DFT results

RPBE run on Si at the Σ11 (113)[1-10] symmetric tilt grain boundary in fcc Rh, 1.19 solute atoms per nm² (remark: the same calculation in r2SCAN missed its lab check) finished: impurity segregation energy at its preferred segregation site, relative to its preferred site in bulk rhodium (negative if bound) = -0.29 eV